With r²SCAN, we obtain for KGaTi3O8 [P2/m, No. 10] a K0 of 141 GPa.